Simulation summary

We ran r²SCAN+rVV10 on Al3SbTe3 (#160) and found that its elastic shear modulus is 25 GPa and its Young's modulus is 62 GPa. When ordered W0.25Mo0.75N (#36) is calculated with DFT (r2SCAN), the elastic shear modulus is 205 GPa and the Young's modulus is 514 GPa. When Gd12Ga6Al10Hf3O48 (R-3) is calculated with DFT (r2SCAN), the elastic shear modulus is 84 GPa and the Young's modulus is 215 GPa. We ran DFT (r2SCAN) on La2Ru3Ge5 (#72) and found that its elastic shear modulus is 61 GPa and its Young's modulus is 159 GPa. We ran DFT (r2SCAN) on La4Cu2WO8Se2 (#68) and found that its elastic shear modulus is 39 GPa and its Young's modulus is 102 GPa. We ran DFT (r2SCAN) on Na4Ga3Ge3O12(BH4) sodalite and found that its elastic shear modulus is 21 GPa and its Young's modulus is 56 GPa. We ran r²SCAN+rVV10 on ordered MgTe0.2Se0.8 (#87) and found that its elastic shear modulus is 44 GPa and its Young's modulus is 108 GPa. When K3Au4Te4 (#55) is calculated with DFT (r2SCAN), the elastic shear modulus is 13 GPa and the Young's modulus is 32 GPa. We ran DFT (r2SCAN) on MgZr2Nb2Al5 (#166) and found that its elastic shear modulus is 87 GPa and its Young's modulus is 211 GPa. When LaC7 (C2/m) is calculated with r²SCAN+D4, the elastic shear modulus is 81 GPa and the Young's modulus is 203 GPa. We ran DFT (r2SCAN) on ordered Ta1.5Nb0.5Ni (#65) and found that its elastic shear modulus is 91 GPa and its Young's modulus is 239 GPa. When TaOI3 (P21/m) is calculated with r²SCAN+rVV10, the elastic shear modulus is 13 GPa and the Young's modulus is 34 GPa. We ran DFT (r2SCAN) on Ti5Re3OsPd (Pm) and found that its elastic shear modulus is 106 GPa and its Young's modulus is 274 GPa. When TiB31CN31 (#160) is calculated with DFT (r2SCAN), the elastic shear modulus is 341 GPa and the Young's modulus is 784 GPa. When Bi4O7 (P-1) is calculated with r²SCAN+D4, the elastic shear modulus is 43 GPa and the Young's modulus is 110 GPa. We ran r²SCAN+rVV10 on Sr2Si5N8 (#9) and found that its elastic shear modulus is 101 GPa and its Young's modulus is 253 GPa.